Calculated properties

When a sheet of Cu1 O2 Sn1 in No. 99 (3 monolayers) is calculated with LDA (remark: doubtful), the average DOS within approximately ±0.2 eV of the Fermi level is 0.363 states/eV per atom.
We ran PBE on the (11-20) surface of HfTaC2 in R-3m (6.4 Å film) and found that its average DOS within approximately ±0.2 eV of the Fermi level is 0.418 states/eV per atom.
When the (10-10) surface of hcp Mg in P63/mmc (22.0 Å film) is calculated with PBEsol, the average DOS within approximately ±0.2 eV of the Fermi level is 0.475 states/eV per atom.
We ran LDA on As2 C1 Ca2 Y2 in No. 187 (remark: doubtful) and found that its average DOS within approximately ±0.2 eV of the Fermi level is 0.108 states/eV per atom.